| Crystal | Space group | Case | Method | Remark | Result |
|---|---|---|---|---|---|
| RuBaP | P4/nmm | (101) facet, 3.7 Å thin film | GGA-PBEsol | - | work function φ 3.60 eV |
| Sr3V2O8 | R-3m | Rh substituting for Sr (10-fold site), 1 in 6 | BLYP | doubtful: it includes the strain energy of another functional's geometry | substitutional energy 8.86 eV |
| ordered Cd0.375Zn0.625S0.625Se0.375 | Cm | As-for-Se substitution (As(Se)) (next to 2 Cd and 2 Zn), substitution level 1/6 | r2SCAN+D3(BJ)-ATM | - | substitutional energy 2.06 eV |
| Au7Pd5Ba | Imm2 | Pt-for-Pd substitution (Pt(Pd)) (next to 7 Au and 3 Pd), 20% Pt doping | HSE | - | average DOS within approximately ±0.4 eV of the Fermi level 0.326 states/eV per atom |